Simulation summary

When the SiH<sub>3</sub>N(C(CH<sub>3</sub>)(NCH<sub>3</sub>))(CH<sub>3</sub>) fragment on the CoSi<sub>2</sub>(111) surface terminated by Si is calculated with rev-vdW-DF2, the shortest adsorbate-to-substrate N–Si bond distance is 1.94 Å, the max. C-N bond length (adsorbate) is 1.47 Å, the intramolecular C–C bond length of the adsorbed species is 1.50 Å, the internal N-Si bond length of the adsorbate is 1.80 Å and the max. Si-H bond length (adsorbate) is 1.50 Å. We ran RPBE on MeNH2 adsorbed on bare NiSi(010), in the setting Pnma, whose b is the shortest axis (coverage 0.89 per nm², intact) (remark: the thin slab distorts; the surface is metastable, as it has a lower form) and found that its shortest N(adsorbate)-Si(surface) bond length is 2.00 Å. We ran r2SCAN+rVV10 on atomic N adsorbed on dried amorphous SiO2, with strained, exposed Si and 1.4 free OH per nm² (coverage 0.69 per nm²) (remark: one small patch, and a learned potential made the glass; the surface is metastable, as it has a lower form; a bond of the surface opens) and found that its shortest N(adsorbate)-Si(surface) bond length is 1.78 Å and its shortest N(adsorbate)-O(surface) bond length is 1.40 Å. When SiF<sub>2</sub>N(CH<sub>3</sub>)<sub>2</sub> adsorbed on the Si-terminated (112) surface of tetragonal WSi<sub>2</sub> is calculated with rev-vdW-DF2, the shortest adsorbate-to-substrate N–Si bond distance is 1.93 Å, the shortest adsorbate-to-substrate Si–W bond distance is 2.49 Å, the shortest silicon-silicon bond from adsorbate to surface is 2.62 Å, the internal C-N bond length of the adsorbate is 1.49 Å, the internal N-Si bond length of the adsorbate is 1.90 Å and the max. Si-F bond length (adsorbate) is 1.63 Å. When CH<sub>3</sub>NCH<sub>2</sub>* on the Si-terminated RhSi(011) surface (MnP structure type, axes b < a < c) is calculated with rev-vdW-DF2, the shortest adsorbate-to-substrate N–Si bond distance is 1.91 Å, the max. C-H bond length (adsorbate) is 1.10 Å and the max. C-N bond length (adsorbate) is 1.47 Å. When the NH adsorbate on the Co/Si-terminated CoSi(100) facet is calculated with rev-vdW-DF2, the shortest adsorbate-to-substrate N–Si bond distance is 1.80 Å, the shortest adsorbate-to-substrate N–Co bond distance is 1.96 Å and the internal N-H bond length of the adsorbate is 1.02 Å. When SiH2N(CH3)2 adsorbed on Si-terminated C49-TiSi2(021) (axes a < c < b) is calculated with rev-vdW-DF2, the shortest adsorbate-to-substrate N–Si bond distance is 1.92 Å, the shortest adsorbate-to-substrate Si–Ti bond distance is 2.63 Å, the shortest silicon-silicon bond from adsorbate to surface is 2.77 Å, the shortest adsorbate-to-substrate H–Ti bond distance is 1.85 Å, the max. C-N bond length (adsorbate) is 1.50 Å and the internal N-Si bond length of the adsorbate is 1.99 Å. When surface-bound NH on IrSi (011) in the b < a < c axis setting, Si-terminated is calculated with rev-vdW-DF2, the shortest adsorbate-to-substrate N–Si bond distance is 1.73 Å, the shortest adsorbate-to-substrate N–Ir bond distance is 2.12 Å and the internal N-H bond length of the adsorbate is 1.03 Å. We ran rev-vdW-DF2 on SiIN(CH3)2 adsorbed on Si-terminated NbSi2(10-12) and found that its shortest adsorbate-to-substrate N–Si bond distance is 1.95 Å, its shortest silicon-silicon bond from adsorbate to surface is 2.50 Å, its shortest adsorbate-to-substrate Si–Nb bond distance is 2.62 Å, its internal C-N bond length of the adsorbate is 1.48 Å, its internal N-Si bond length of the adsorbate is 1.93 Å and its internal Si-I bond length of the adsorbate is 2.55 Å. We ran rev-vdW-DF2 on surface-bound CH<sub>2</sub>NCH<sub>2</sub> on PtSi (011) in the b < a < c axis setting, Si-terminated and found that its shortest adsorbate-to-substrate N–Si bond distance is 1.91 Å, its shortest adsorbate-to-substrate C–Si bond distance is 1.97 Å, its max. C-H bond length (adsorbate) is 1.10 Å and its max. C-N bond length (adsorbate) is 1.50 Å. When adsorbed NH<sub>2</sub> on silicon-terminated MoSi<sub>2</sub>(10-11) (hexagonal polymorph) is calculated with rev-vdW-DF2, the shortest adsorbate-to-substrate N–Si bond distance is 1.84 Å, the shortest adsorbate-to-substrate N–Mo bond distance is 2.31 Å and the max. N-H bond length (adsorbate) is 1.03 Å. When NO on a clean silicon (100) surface, p(2×2) reconstruction with asymmetric (buckled) dimers (coverage 0.85 per nm², intact) is calculated with r2SCAN+rVV10, the shortest N(adsorbate)-Si(surface) bond length is 1.75 Å, the shortest O(adsorbate)-Si(surface) bond length is 1.73 Å and the largest N-O bond length change upon adsorption is 0.347 Å. When atomic N adsorbed on β-Si3N4(0001) with 6.0 OH and 6.0 NH per nm² (coverage 0.67 per nm²) is calculated with r2SCAN+rVV10 (remark: the surface is metastable, as it has a lower form; a bond of the surface opens), the shortest N(adsorbate)-Si(surface) bond length is 1.73 Å, the shortest bond from adsorbate N to surface N is 1.34 Å and the shortest O-H···N hydrogen bond length, from surface H to acceptor N is 1.91 Å.